Calculated properties

r2SCAN on r2SCAN+rVV10 geometries run on clean W(110), surface W atom (bonded to 10 W, and to N of the adsorbate; 0.1 Å above the adsorbate-free surface's top heavy atom; one of 2 alike) beside intact adsorbed NH2, at a coverage of 0.88/nm² (remark: at best metastable, as a reacted form is lower) finished: Bader charge on W in the ground state = 0.29 e, Bader charge on W in the core-hole state, including the charge of the hole = -0.29 e
r2SCAN on r2SCAN+rVV10 geometries run on p(2×2)-O/Ir(111) (0.25 ML, fcc hollow), W atom (in Cl3OW; bonded to O and 3 Cl, and to O and Ir of the surface) of reacted WOCl4 (split into Cl3OW (on Ir and O) and Cl (on Ir)), at a coverage of 0.98/nm² (remark: other products may be lower) finished: Bader charge on W in the ground state = 2.55 e, Bader charge on W in the core-hole state, including the charge of the hole = 2.17 e, adsorbate's uptake of Bader electrons in response to core ionisation (overstates the charge transfer) = 1.12